Computed values

Within GGA-PBE, a Sb-for-Cd substitution (site 1 of 4) in ordered CdSe<sub>0.75</sub>Te<sub>0.25</sub> in Cm, #8 (12.5% Sb doping) is found to have a lattice parameter a of 16.58 Å, a b-axis lattice constant of 4.504 Å, a lattice constant c of 7.843 Å, an avg. dopant–NN distance (4 neighbors) of 2.907 Å and a change in average atomic volume of 2.712 %.
Within LDA, a (10-10)-oriented surface of NiAs-type magnesium telluride in P6<sub>3</sub>/mmc, #194 (thickness t = 7.2 Å) is found to have an E<sub>vac</sub> − E<sub>VBM</sub> of 6.06 eV.
A (11-20)-oriented surface of PbSrF<sub>4</sub> in R-3m, #166 (thickness t = 6.2 Å) was studied in GGA-PBEsol, where its E<sub>vac</sub> − E<sub>VBM</sub> equals 5.80 eV.
Within LDA, a 2D sheet of 2H-molybdenum ditelluride (N = 3 layers) is found to have a cleavage energy of 0.24 J m-2.
A (001) film of TiSi2 (about 7 Å thick, with Sn for the outermost Si) was studied in r²SCAN, where its work function φ equals 4.14 eV.
InGa4AlN6 in P3 was studied in GGA-PBEsol, where its ΔH<sub>mix</sub> relative to Ga<sub>5</sub>AlN<sub>6</sub> (P31m) and In<sub>5</sub>AlN<sub>6</sub> (P31m) equals 7.308 meV atom⁻¹ and its hole effective mass m<sub>h</sub>* harmonically averaged over directions equals 0.428 m_e.
A neutral K vacancy in KSnP in P63mc (24-atom cell, from the pure elements) was studied in PET-OMat-S (machine-learned potential), where its E<sub>form</sub> equals 1.24 eV.
Within LDA, hexagonal niobium diboride is found to have a D(E) averaged from about 0.4 eV below to about 0.4 eV above E<sub>F</sub> of 0.333 states/eV per atom.
ZrHf<sub>3</sub>Ge<sub>2</sub>Si<sub>6</sub> in C2, #5 was studied in r²SCAN (remark: doubtful: it includes the strain energy of another functional's geometry), where its enthalpy of formation equals -0.47 eV per atom.
Within GGA-PBEsol, a (10-10)-oriented surface of Sn<sub>2</sub>ZnNi in P-3m1, #164 (thickness t = 14.4 Å) is found to have a surface formation energy of 0.96 J m-2.
A thin (100)-oriented layer of HfSi (hafnium monosilicide) (~14 Å thick) was studied in r²SCAN, where its D(E) averaged from about 0.2 eV below to about 0.2 eV above E<sub>F</sub> equals 0.437 states/eV per atom.
Within GGA-PBEsol, the (010) surface of Li2TaNbO6 in Amm2 (9.8 Å film) is found to have a mean distance to the closest neighbouring atom of 1.883 Å, a distance between the top and bottom atomic planes of the slab of 9.142 Å and a separation of the closest pair of atoms of 1.763 Å.
A (001)-oriented surface of ZrOSe in P2<sub>1</sub>3, #198 (thickness t = 5.8 Å) was studied in r²SCAN, where its EA equals 3.28 eV.
WGeSi in Amm2, #38 was studied in GGA-PBEsol, where its enthalpy of formation equals -0.21 eV per atom.
Ru3Rh in P-6m2 (under -0.5% of biaxial strain in the (0001) plane) was studied in GGA-PBE, where its D(E) averaged from about 0.4 eV below to about 0.4 eV above E<sub>F</sub> equals 0.945 states/eV per atom.
A (010)-oriented surface of VZrSe<sub>4</sub> in Pc, #7 (thickness t = 6.3 Å) was studied in r²SCAN, where its net magnetic moment μ equals 0.17 Bohr magnetons per atom.
Within r²SCAN, a neutral Ru vacancy in marcasite-type RuP2 in Pnnm (24-atom cell, Ru-rich) is found to have an E<sub>form</sub> of 4.78 eV.
Within HSE06@PBE, a (100)-oriented surface of Ge<sub>2</sub>Si in C2/m, #12 (hydrogen-terminated film, 18.0 Å thick) is found to have a calculated direct band gap of 1.450 eV.
Within GGA-PBE, a (010)-oriented surface of Cd<sub>2</sub>SnO<sub>4</sub> (cadmium stannate) in Pbam, #55 (thickness t = 15.2 Å) is found to have a mean distance to the closest neighbouring atom of 2.128 Å, a distance between the top and bottom atomic planes of the slab of 13.81 Å and a separation of the closest pair of atoms of 2.062 Å.
A (11-20)-oriented surface of NaNbO<sub>3</sub> (sodium niobate) in R3c, #161 (thickness t = 5.4 Å) was studied in LDA, where its EA equals 2.59 eV.
Within PBE+D4, a 2D sheet of β-gallium(II) sulfide (N = 3 layers) is found to have a cleavage energy of 0.36 J m-2.
A neutral missing S atom (site 2 of 2) in GaNiS<sub>2</sub>Br<sub>2</sub> in Pmm2, #25 (24-atom simulation cell) was studied in r²SCAN, where its D(E) averaged from about 0.4 eV below to about 0.4 eV above E<sub>F</sub> equals 0.228 states/eV per atom, its spin polarization near the Fermi level equals 75.04 %, its net magnetic moment of the simulation cell (spin only) equals 4 μ_B and its largest on-site spin moment equals 1.310 μ_B.
fluorite-type LaH2 in Fm-3m was studied in RPBE (remark: doubtful: it includes the strain energy of another functional's geometry), where its enthalpy of formation equals -0.56 eV per atom. When it is measured, the formation enthalpy is -48.3 kcal/mol (298 K).
An In-for-Sn substitution (site 2 of 3) in ordered Sn<sub>0.75</sub>Ge<sub>0.25</sub>O<sub>2</sub> in P2, #3 (1/6 substitution) was studied in GGA-PBEsol, where its substitution energy equals 2.40 eV.
The (110) surface of zinc-blende GaP in F-43m (17.3 Å film) was studied in PBE0@PBE, where its EA equals 3.72 eV. Measurements on it find an electron affinity of 3.45 eV (single crystal, (110) face, cleaved surface, approximate preliminary value, photoemission).
Within GGA-PBEsol, a (001)-oriented surface of MoPt2-type Ni<sub>2</sub>V (thickness t = 11.3 Å) is found to have a mean distance to the closest neighbouring atom of 2.474 Å, a distance between the top and bottom atomic planes of the slab of 9.906 Å and a separation of the closest pair of atoms of 2.472 Å.
Neutral antisite In on the Ga sublattice (next to 3 As and 1 P) in GaIn<sub>2</sub>PAs<sub>2</sub> in P1, #1 (vs. pure elements, 24 atoms/cell) was studied in PW91 (remark: doubtful: it includes the strain energy of another functional's geometry), where its E<sub>form</sub> equals 0.28 eV.
Within GGA-PBEsol, a neutral missing C atom (next to 6 Ti) in Ti<sub>3</sub>WC<sub>4</sub> in R-3m, #166 (32-atom simulation cell) is found to have a mean radial displacement of the defect's first coordination shell (positive outward) of 0.075 Å and a greatest distance moved by any host atom of 0.088 Å.
A Se-for-Cl substitution in a sheet of YCl (yttrium monochloride) (1/18 substitution) was studied in GGA-PBEsol, where its lattice parameter a equals 3.699 Å, its geometric thickness (center to center of the outermost atoms) equals 6.408 Å, its avg. dopant–NN distance (3 neighbors) equals 2.725 Å and its change in the in-plane area per atom equals 2.132 %.
ordered TiSi<sub>0.5</sub>Ge<sub>1.5</sub> in P2/c, #13 was studied in PET-OMat-S (machine-learned potential), where its enthalpy of formation equals -0.44 eV per atom.
Within PET-MAD-S 1.6 (machine-learned potential), luzonite-type In<sub>0.25</sub>Ga<sub>0.75</sub>N is found to have a highest Gamma-point phonon wavenumber of the calculated cell of 666.6 cm⁻¹ and a ΔH<sub>mix</sub> relative to GaN (F-43m) and InN (F-43m) of 45.25 meV atom⁻¹.
Within GGA-PBE, CdMg<sub>2</sub> in Cmcm, #63 is found to have a volume of 21.8 Å³/atom.